DFT results

DFT-LDA gives BaPbTa₁₅O₃₂ (R3) a theoretical VBM–CBM gap of 0.00 eV.
DFT (PBEsol) predicts that ScNi₂Pt₂Au (Imm2) has a K0 of 200 GPa.
DFT (PBEsol) predicts that Li₃Ag₂O₄ (C2/m) has an average distance d_avg from Ag to the 4 nearest atoms of 2.069 Å.
r2SCAN+rVV10 predicts that Fe_Ti in SrTiSi₂O₇ (Cmcm) (site fraction 1/4) has a theoretical widest band gap in the vicinity of the Fermi level of 1.025 eV and a theoretical occupied-unoccupied gap of 1.025 eV.
hybrid DFT (HSE06) gives Co3CuAu5In6 (P31m) (middle pair) (remark: doubtful) a total spin moment per cell of 12.28 μ_B.
DFT (PBEsol) predicts that Pt_Cu in Ti₂Ta₂Ru₃Cu (R3m) (site fraction 1/4) has a density of electronic states g(E) within roughly 0.4 eV on either side of the Fermi level of 0.819 states/eV per atom.
DFT-LDA predicts that NiAs-type niobium monosulfide(10-10) (P6₃/mmc) (11.3 Å thick layer) has a density of electronic states g(E) within roughly 0.2 eV on either side of the Fermi level of 0.674 states/eV per atom.
hybrid DFT (HSE06) gives BaAl₂B₂O₇ (R32) a median photon energy of the optical transitions of 13.88 eV.
DFT-LDA predicts that rock-salt scandium monoselenide(1 1 0) (9.5 Å thick layer) (remark: doubtful: it includes the strain energy of another functional's geometry) has a surface formation energy of 1.07 J m-2.
HSEsol gives a (100) film of SrAl2Te4 (about 12 Å thick (on the ordered crystal's own axes), with Se for the outermost Te) a conduction band minimum below the vacuum level of 3.27 eV.
DFT (r2SCAN) gives SrNiSi₃(1 0 0) (I4mm) (6.2 Å thick layer) a surface formation energy of 1.01 J m-2.
DFT (r2SCAN) predicts that Hf₆Zr₂N(1 1 1) (Fm-3m) (15.4 Å thick layer) has a density of electronic states g(E) within roughly 0.2 eV on either side of the Fermi level of 1.169 states/eV per atom.
PET-MAD-S 1.6+D3(BJ) (machine-learned potential) gives neutral Liᵢ in Al₄As₃Sb (P3m1) (64-atom supercell, referenced to the pure elements) a formation energy of -0.60 eV.
DFT-LDA predicts that Ga3Al3N4As2 (P3m1) has a density of electronic states g(E) within roughly 0.4 eV on either side of the Fermi level of 0.125 states/eV per atom.
DFT (PBEsol) gives neutral Ni_Cu in Ru₂NiCu (P2/m) (32-atom supercell, referenced to the pure elements) a formation energy of -0.37 eV.
EAM (force field) gives FeCoPd₂(1 0 0) (I4/mmm) (3.7 Å thick layer) a surface formation energy of 1.79 J m-2.
hybrid DFT (HSE06) gives terbium dodecaboride(0 0 1) (Fm-3m) (7.4 Å thick layer) a net magnetic moment μ of 0.54 μ_B/atom.
r2SCAN-L gives BaMoSbO₆(11-20) (P312) (10.8 Å thick layer) an ionisation energy of 6.43 eV.
DFT (r2SCAN) predicts that a neutral N vacancy in TiVN (P3m1) (27-atom cell, from the pure elements) has a formation energy of 4.32 eV.
hybrid DFT (HSE06) predicts that the (100) surface of Co2Pt2Ni3 (C2/m) (4.0 Å film) (remark: doubtful: the cells may be in different spin or electronic states, so their differences needn't come from the stated change) has a largest on-site spin moment of 2.384 μ_B.
DFT-LDA predicts that CsRbK₄O₂Cl₂ (P4/m) has a theoretical VBM–CBM gap of 0.34 eV.
DFT (r2SCAN) predicts that neutral V_Pt (site 4 of 4) in HfPt₄Se₉Te (P3m1) (simulation box of 45 atoms) has a density of electronic states g(E) within roughly 0.4 eV on either side of the Fermi level of 0.295 states/eV per atom.
MS1 predicts that neutral Yᵢ in YPd₂Si (P6₃/mmc) (32-atom supercell, referenced to the pure elements) (remark: doubtful: it includes the strain energy of another functional's geometry) has a formation energy of 1.68 eV.
HISS+SOC predicts that Sc2Sb (P4/nmm) has a density of electronic states g(E) within roughly 0.2 eV on either side of the Fermi level of 0.697 states/eV per atom.